First-principles data

Calculations on a one-atom-thick Ti film lattice-matched to Ta(110) with RPBE (remark: the added element's arrangement is assumed) yield a work function of 3.82 eV.
Calculations on bare W(110) with r2SCAN+rVV10 yield a work function of 4.99 eV.